Simulation summary

Task: estimate the MACE-MPA-0 (machine-learned potential) result for Ba2SiS4 (Ama2).
Answer: formation energy per atom -1.57 eV/atom

Q: What does HSE06 hybrid DFT give for BaAgZn2 (No. 160)?
A: The formation energy per atom is -0.20 eV/atom.

Task: estimate the r2SCAN meta-GGA result for Ba2PdCuSb2 (No. 187).
Answer: formation energy per atom -0.95 eV/atom

Task: estimate the WC result for Sr2HgMoO6 (I4/m) (remark: doubtful: it includes the strain energy of another functional's geometry).
Answer: formation energy per atom -2.12 eV/atom

Q: What does HSE06 hybrid DFT give for Ir4Bi3SbP4 (No. 1)?
A: The formation energy per atom is -0.57 eV/atom.

Q: What does HSE06 hybrid DFT give for V3Cr5 (No. 123)?
A: The formation energy per atom is 0.53 eV/atom.

Q: What does PET-OMAD-S (machine-learned potential) give for Mg2Y3Sn (No. 164)?
A: The formation energy per atom is -0.38 eV/atom.

Task: estimate the DFT-LDA result for Li5HF4 (No. 166) (remark: doubtful: it includes the strain energy of another functional's geometry).
Answer: formation energy per atom -2.66 eV/atom

Task: estimate the WC result for Sr3As2 (No. 164).
Answer: formation energy per atom -1.22 eV/atom
When Sr3As2 (phase not stated) is measured, the formation enthalpy is -147.3 kcal/mol (298 K).

Q: What does rVV10 give for PbP2Te4 (No. 166)?
A: The formation energy per atom is 0.06 eV/atom.

Q: What does GGA-PBEsol give for Cs6B2AsP3 (No. 1)?
A: The formation energy per atom is -0.40 eV/atom.

Task: estimate the HSE06 hybrid DFT result for TaNiCo4 (No. 216).
Answer: formation energy per atom -0.03 eV/atom